Simulation summary

Compound & Symmetry & Method & m$_e$* [mₑ] \\
\hline
YAl$_2$B$_2$N$_5$ & Imm2 & PBEsol & 0.38 \\